Calculated properties

formula; space group; system; method; εzz (z normal to the (0001) plane) [%]
hcp ruthenium; P63/mmc; -0.8% isotropic strain within the (0001) plane; r2SCAN meta-GGA; 0.467
Hf2NbSe2Te4; P3m1; +3% biaxial strain in the (0001) plane; r2SCAN+D3(BJ); -1.562
Mo3WSe3Te5; P3m1; -1.5% isotropic strain within the (0001) plane; rev-vdW-DF2; 0.741
Hf3S5Te; P3m1; +3.6% isotropic strain within the (0001) plane; r2SCAN+D3(BJ); -1.748